Simulation summary

| compound | space group | case | theory | remark | result |
|---|---|---|---|---|---|
| RhMoP | Pnma, No. 62 | after r2SCAN structural relaxation, unit cell with b < a < c | GGA-PBEsol | - | areal ballistic conductance for transport normal to the (111) plane 0.329 ×10¹⁵ S/m² |
| Bi2Hf | Pnnm, No. 58 | DFT-r2SCAN optimised structure, c0 < a0 < b0 | r²SCAN | without dispersion, so weakly bound layers or chains may lie too far apart | areal ballistic conductance for transport normal to the (111) plane 0.109 ×10¹⁵ S/m² |
| AlPtLu | Pnma, No. 62 | after r2SCAN structural relaxation, unit cell with b < a < c | GGA-PBEsol | - | areal ballistic conductance for transport normal to the (001) plane 0.309 ×10¹⁵ S/m²; areal ballistic conductance for transport normal to the (100) plane 0.425 ×10¹⁵ S/m²; areal ballistic conductance for transport normal to the (010) plane 0.441 ×10¹⁵ S/m²; areal ballistic conductance for transport normal to the (110) plane 0.451 ×10¹⁵ S/m²; areal ballistic conductance for transport normal to the (101) plane 0.406 ×10¹⁵ S/m²; areal ballistic conductance for transport normal to the (011) plane 0.420 ×10¹⁵ S/m² |
| Al8Cu4Y | I4/mmm, No. 139 | crystal structure from r2SCAN | GGA-PBEsol | - | areal ballistic conductance for transport normal to the (001) plane 0.453 ×10¹⁵ S/m²; areal ballistic conductance for transport normal to the (100) plane 0.415 ×10¹⁵ S/m²; areal ballistic conductance for transport normal to the (110) plane 0.451 ×10¹⁵ S/m²; areal ballistic conductance for transport normal to the (101) plane 0.441 ×10¹⁵ S/m²; areal ballistic conductance for transport normal to the (111) plane 0.437 ×10¹⁵ S/m² |
| Ni2LaSi | R-3m, No. 166 | - | HSE | not checked against measurements | areal ballistic conductance for transport normal to the (0001) plane 0.368 ×10¹⁵ S/m²; areal ballistic conductance for transport normal to the (10-10) plane 0.735 ×10¹⁵ S/m²; areal ballistic conductance for transport normal to the (11-20) plane 0.718 ×10¹⁵ S/m²; areal ballistic conductance for transport normal to the (10-11) plane 0.735 ×10¹⁵ S/m²; orientation-averaged ballistic conductance per unit area 0.639 ×10¹⁵ S/m² |
| PtLaGe | I41md, No. 109 | crystal structure from r2SCAN | HSE | - | areal ballistic conductance for transport normal to the (001) plane 0.262 ×10¹⁵ S/m²; areal ballistic conductance for transport normal to the (100) plane 0.328 ×10¹⁵ S/m²; areal ballistic conductance for transport normal to the (110) plane 0.378 ×10¹⁵ S/m²; areal ballistic conductance for transport normal to the (101) plane 0.332 ×10¹⁵ S/m²; areal ballistic conductance for transport normal to the (111) plane 0.377 ×10¹⁵ S/m² |
| Ni4Hf3Ge4 | Immm, No. 71 | crystal structure from r²SCAN, cell edges a, b, c in order of increasing length | GGA-PBEsol | - | areal ballistic conductance for transport normal to the (111) plane 0.225 ×10¹⁵ S/m² |
| Al2NiSc | Cmcm | r2SCAN structure, axes a < c < b | GGA-PBEsol | - | areal ballistic conductance for transport normal to the (001) plane 0.351 ×10¹⁵ S/m²; areal ballistic conductance for transport normal to the (100) plane 0.553 ×10¹⁵ S/m²; areal ballistic conductance for transport normal to the (010) plane 0.418 ×10¹⁵ S/m²; areal ballistic conductance for transport normal to the (110) plane 0.558 ×10¹⁵ S/m²; areal ballistic conductance for transport normal to the (101) plane 0.508 ×10¹⁵ S/m²; areal ballistic conductance for transport normal to the (011) plane 0.406 ×10¹⁵ S/m² |
| SnAuCu | I4/mmm, No. 139 | - | r²SCAN | not checked against measurements | areal ballistic conductance for transport normal to the (001) plane 0.526 ×10¹⁵ S/m²; areal ballistic conductance for transport normal to the (100) plane 0.758 ×10¹⁵ S/m²; areal ballistic conductance for transport normal to the (110) plane 0.727 ×10¹⁵ S/m²; areal ballistic conductance for transport normal to the (101) plane 0.758 ×10¹⁵ S/m²; areal ballistic conductance for transport normal to the (111) plane 0.729 ×10¹⁵ S/m²; orientation-averaged ballistic conductance per unit area 0.690 ×10¹⁵ S/m² |
| Ga2PdY | Cmcm, No. 63 | r²SCAN meta-GGA geometry, axes labelled b, c, a from longest to shortest | GGA-PBEsol | - | areal ballistic conductance for transport normal to the (111) plane 0.495 ×10¹⁵ S/m² |
| CoMo2B2 | Immm, No. 71 | - | LAK | not checked against measurements | areal ballistic conductance for transport normal to the (111) plane 0.747 ×10¹⁵ S/m²; orientation-averaged ballistic conductance per unit area 0.731 ×10¹⁵ S/m² |
| GaNi2Y2 | Immm, No. 71 | crystal structure from r²SCAN, cell edges a, b, c in order of increasing length | GGA-PBEsol | - | areal ballistic conductance for transport normal to the (001) plane 0.518 ×10¹⁵ S/m²; areal ballistic conductance for transport normal to the (100) plane 0.591 ×10¹⁵ S/m²; areal ballistic conductance for transport normal to the (010) plane 0.362 ×10¹⁵ S/m²; areal ballistic conductance for transport normal to the (110) plane 0.545 ×10¹⁵ S/m²; areal ballistic conductance for transport normal to the (101) plane 0.612 ×10¹⁵ S/m²; areal ballistic conductance for transport normal to the (011) plane 0.421 ×10¹⁵ S/m² |